First-principles data

CdAg4Sc5 (space group No. 123) | DFT (PBEsol) | elastic tensor component C44: 51.71 GPa | Voigt-Reuss-Hill Poisson ratio ν_VRH: 0.325 | aggregate compressional wave velocity VP: 4.553 km/s | aggregate shear-wave velocity VS: 2.318 km/s | Debye temperature (elastic): 286.2 K
ordered Ta0.8Nb0.2Mo (space group No. 123) | DFT (LDA) (remark: doubtful: it includes the strain energy of another functional's geometry) | formation energy from the elements: -0.2 eV per atom
CuNi2 (space group No. 10) | TM | DOS within ~0.2 eV of EF: 1.034 states/eV per atom | spin polarisation near the Fermi level: -61.32 % | max. atomic spin moment ms: 0.576 μB
Hf4ZrS10 (space group C2/m) | r2SCAN+D3(BJ) | minimum distance from Zr to its nearest neighbors: 2.556 Å | maximum first-shell Zr–neighbour separation r_max: 2.565 Å
AlWO4 (space group No. 65), +1.5% (001) biaxial strain, out-of-plane dimension fixed | DFT (r2SCAN) | DOS within ~0.2 eV of EF: 0.172 states/eV per atom | strain-induced change in total energy: 8.489 meV atom⁻¹ | half-trace of the in-plane stress tensor (compression negative): 8.823 GPa
ordered FeAl1.5Ga0.5 (space group No. 227) | DFT (PBEsol) | incompressibility: 150 GPa
Pt7Co2 (space group No. 162), using the Rh2Pt7 cell parameters | DFT (PBEsol) | DOS within ~0.2 eV of EF: 1.210 states/eV per atom | spin polarisation near the Fermi level: -38.14 % | max. atomic spin moment ms: 2.095 μB
CuAsSe4 (space group No. 109) | AM05 | calculated bandgap energy: 0.0 eV
Ni2PtMn (space group No. 123) | optB88-vdW | DOS within ~0.2 eV of EF: 1.044 states/eV per atom | Fermi-surface average of vF: 2.765 10⁵ m/s | spin polarisation near the Fermi level: 15.99 % | max. atomic spin moment ms: 3.193 μB
Y2La8Sb2SeS3 (space group No. 12) | PET-OMat-S (machine-learned potential) | V/N: 31 Å³ per atom
C6H2Cl2O4 (space group P21/c), +2% biaxial strain in the (001) plane | DFT (r2SCAN) | mh* (harmonic average over directions): 3.301 m_0
Rh2CaO6 (space group No. 162) | TM | V/N: 13 Å³ per atom
Li12As2BiP (space group Imm2), -3.6% uniaxial strain along [010], other dimensions held | DFT (r2SCAN) | electron effective mass m*: 0.29 m_0
Ga4Al2As3P3 (space group P3m1) | DFT (r2SCAN) | incompressibility: 81 GPa
Nd2CuO4 (space group I4/mmm) | PBEsol+SOC | net magnetization: 0.8 μB per atom
Al3GaN2P2 (space group No. 156), (11-20)-plane biaxial strain: +1.5% | MACE-MPA-0 (machine-learned potential) | V/N: 16 Å³ per atom
C4H9Cl2F3O3PTeSb (space group No. 14) | r2SCAN+D3(BJ) | V/N: 13 Å³ per atom
Cd5PbS4Se2 (space group No. 156) | DFT (r2SCAN) | length of lattice vector a: 4.233 Å | cell length c: 21.61 Å | mass density: 5.226 g/cm³ | ⟨dNN⟩: 2.600 Å
Au5Mg5SrBa (space group No. 47) | PET-OMat-S (machine-learned potential) | lowest zone-centre optic mode frequency (negative when imaginary): 36.56 1/cm
RuZr2Si3 (space group No. 194) | hybrid DFT (HSE06) | formation energy from the elements: -0.8 eV per atom
CSe (space group No. 62) | HSE06+D3 | calculated bandgap energy: 4.2 eV
W2TaHfC4 (space group No. 12), (001)-plane biaxial strain: -0.8% | DFT (PBEsol) | DOS within ~0.2 eV of EF: 0.222 states/eV per atom | strain-induced change in total energy: 3.560 meV atom⁻¹ | half-trace of the in-plane stress tensor (compression negative): -6.136 GPa
antiperovskite Cu4N | DFT (PBEsol) | formation energy from the elements: 0.3 eV per atom
Ir8Fe3 (space group No. 12), sheared by +3.38% between the [001] and [010] axes | hybrid DFT (HSE06) | DOS within ~0.4 eV of EF: 0.484 states/eV per atom | spin polarisation near the Fermi level: 4.92 % | max. atomic spin moment ms: 3.515 μB